Simulation summary

When Me-amd* + SiI2* formation from SiI2N(C(CH3)(NCH3))(CH3)* on (100)-oriented, Co/Si-terminated CoSi (Me-amd: N,N'-dimethylacetamidinate) is calculated with rev-vdW-DF2 (remark: not checked against measurements), the ΔrE for separately adsorbed species is -0.86 eV.

When the reaction O-H* + HfCp2Me2 → O-Hf(C5H5)Me2* + CpH (HfCp2Me2 = bis(cyclopentadienyl)dimethylhafnium) at a full inhibitor layer of butanethiol (bound by BuSH + OH* → C4H9S* + H2O; 3.3 per nm²) on amorphous HfO2 with 6.7 OH/nm² (lateral cell area: 1.19 nm²) is calculated with rev-vdW-DF2//r2SCAN+rVV10 (remark: not checked against measurements; a surface atom is drawn up, over an unknown barrier; one patch of a glass that a learned potential made; the separated products may be too high), the net reaction energy with reactants and products at infinite separation is 0.83 eV.

We ran RPBE//rev-vdW-DF2 on SiI3OCH(CH2N(CH3)2)(CH3)* → SiI3* + dmap* on the Ni/Si-terminated NiSi(111) surface (dmap: 1-dimethylamino-2-propoxide) (remark: not checked against measurements) and found that its ΔrE for separately adsorbed species is -0.90 eV.

When the reaction O-Hf(NEt2)3* → O-Hf(NHEt)(NEt2)2* + CH2=CH2 (alkene elimination; following O-H* + Hf(NEt2)4 → O-Hf(NEt2)3* + HNEt2; the grafted Hf is bonded to one O and one OH of the surface) on α-cristobalite SiO2(101) with 4.9 single silanols per nm² (1.63 nm² cell) is calculated with rev-vdW-DF2//r2SCAN+rVV10 (remark: not checked against measurements), the reaction energy including product desorption is 1.14 eV, the ΔE_rxn (separated products, best site found) is 0.77 eV, the E_rxn, adsorbed final state, no desorption is 0.81 eV and the product desorption energy is 0.33 eV.

We ran rev-vdW-DF2 on the reaction CHCHC(O)CHCCHC* → CCHC(O)CHCCHC* + H* on Ru(0001) (remark: not checked against measurements) and found that its ΔrE for separately adsorbed species is -0.35 eV.

We ran HSE06-D3(BJ)//r2SCAN+rVV10 on the reaction Cl* + H* → HCl(g) (recombinative desorption) at two bonded surface atoms (Ga-Cl and N-H) on otherwise clean GaN(10-10) (1.32 nm² cell) (remark: not checked against measurements) and found that its reaction energy including product desorption is 3.26 eV.

When the reaction Si-O + HF → Si-F + H-O of one molecule with one Si-O bond in glassy Al2SiO5 (attack on Si with 4 O ligands, at one bond of length 1.58 Å selected for a low TS, leaving O attached to 1 Si and 1 Al at 142° relative to the bond) is calculated with PBE0-D3(BJ) on r2SCAN+rVV10 geometries (remark: the same calculation in r2SCAN+rVV10 missed its lab check on reaction energies; a learned potential made the glass; other bonds change too; the search is unsure in glasses with a metal; the attacked bond doesn't fully break), the energy of the product minus that of the free molecule plus the empty glass is -0.39 eV.

When SiH4* ⟶ SiH3* + H* at the Si-terminated (011) facet of RhSi (MnP structure type, lattice constants b < a < c) is calculated with rev-vdW-DF2 (remark: not checked against measurements), the ΔrE for separately adsorbed species is -1.01 eV.